Simulation summary

Task: estimate the HSE06 result for a (001)-oriented surface of In<sub>5</sub>NiPd<sub>6</sub> (space group Immm, No. 71) (t<sub>film</sub> = 6.5 Å) (remark: doubtful).
Answer: work function 4.23 eV

Q: What does HSE06 give for a (100)-oriented surface of AlCo<sub>2</sub>Zr<sub>2</sub> (space group P4/mbm, No. 127) (t<sub>film</sub> = 10.3 Å)?
A: The work function is 3.47 eV.

Q: What does PBEsol give for a (11-20)-oriented surface of Cu<sub>4</sub>Ag<sub>3</sub> (space group R-3m, No. 166) (t<sub>film</sub> = 6.8 Å) (remark: doubtful: the k-mesh, or the interpolation on it, may be too coarse)?
A: The work function is 4.40 eV.

Q: What does r2SCAN give for the (010) surface of WCo5Pt6 (space group Cmmm) (17.0 Å film)?
A: The work function is 4.82 eV.

Task: estimate the HSE06 result for a (100)-oriented surface of Ga<sub>2</sub>PtZr<sub>2</sub> (space group P4/mbm, No. 127) (t<sub>film</sub> = 9.7 Å).
Answer: work function 3.46 eV

Task: estimate the r2SCAN result for a slab model of the (101) surface of Ag<sub>2</sub>RhMg<sub>3</sub> (thickness: approx. 9 Å, indexing: ordered cell, substitution: Zn for outermost Ag).
Answer: work function 3.72 eV

Task: estimate the HSE06 result for the (10-10) surface of Ti6MnP2 (space group P-62m) (5.9 Å film).
Answer: work function 3.70 eV

Task: estimate the HSE06 result for a (110)-oriented surface of Al<sub>2</sub>Cu<sub>4</sub>TiSc (space group I4<sub>1</sub>/amd, No. 141) (t<sub>film</sub> = 8.6 Å).
Answer: work function 4.22 eV

Q: What does PBEsol give for a (110)-oriented surface of Ru<sub>5</sub>NbTa<sub>2</sub>Ti<sub>2</sub> (space group P4/mmm, No. 123) (t<sub>film</sub> = 8.6 Å)?
A: The work function is 4.66 eV.

Q: What does vdW-DF-C09 give for a two-dimensional structure of scandium(I) chloride (space group R-3m, No. 166) (1 layer thick)?
A: The work function is 4.48 eV.

Task: estimate the r2SCAN+D3(BJ) result for a two-dimensional structure of NbSiSe (space group P4/nmm, No. 129) (3L).
Answer: work function 4.61 eV

Task: estimate the r2SCAN+SOC result for a (110)-oriented surface of Mo<sub>2</sub>TaTi (space group P4mm, No. 99) (t<sub>film</sub> = 8.9 Å).
Answer: work function 4.57 eV

Q: What does TM give for a (001)-oriented surface of Pd<sub>3</sub>Ta (space group P2<sub>1</sub>/m, No. 11) (t<sub>film</sub> = 9.0 Å)?
A: The work function is 4.86 eV.

Task: estimate the r2SCAN+SOC result for a (10-10)-oriented surface of In<sub>3</sub>Sb<sub>2</sub> (space group P-3m1, No. 164) (t<sub>film</sub> = 8.5 Å) (remark: doubtful).
Answer: work function 4.39 eV

Q: What does PBEsol give for a (001)-oriented surface of Co<sub>2</sub>Fe (space group C2/m, No. 12) (t<sub>film</sub> = 11.9 Å)?
A: The work function is 4.35 eV.

Q: What does HSE03 give for a (010)-oriented surface of Au<sub>5</sub>Pt (space group Cmmm, No. 65) (t<sub>film</sub> = 11.9 Å) (remark: doubtful: the k-mesh, or the interpolation on it, may be too coarse)?
A: The work function is 5.19 eV.

Task: estimate the PBEsol result for a (100) film of Ag8Cu (about 9 Å thick ({731} on the underlying cubic axes), with Au for the outermost Ag).
Answer: work function 4.66 eV

Q: What does HSE12s give for a sheet of TaMoSe4 (space group Pm) (3 layers)?
A: The work function is 5.77 eV.

Task: estimate the HSE06 result for a (010)-oriented surface of Ag<sub>3</sub>Au (space group C2/m, No. 12) (t<sub>film</sub> = 5.7 Å) (remark: doubtful).
Answer: work function 4.13 eV

Task: estimate the LDA result for a (101)-oriented surface of Ti<sub>3</sub>Sb (space group I4/mcm, No. 140) (t<sub>film</sub> = 11.6 Å).
Answer: work function 3.47 eV

Q: What does HSE06 give for a (110)-oriented surface of PtRhGe (space group F-43m, No. 216) (t<sub>film</sub> = 4.1 Å)?
A: The work function is 5.18 eV.

Task: estimate the HSE06 result for a (001)-oriented surface of SnNiBa (space group P2<sub>1</sub>3, No. 198) (t<sub>film</sub> = 13.7 Å).
Answer: work function 2.94 eV

Task: estimate the r2SCAN+D3(BJ)-ATM result for a (11-20)-oriented surface of TlVF<sub>2</sub> (space group R-3m, No. 166) (t<sub>film</sub> = 6.5 Å).
Answer: work function 3.03 eV

Q: What does HSE06 give for the (100) surface of NbAu (space group Cmme) (7.2 Å film)?
A: The work function is 4.23 eV.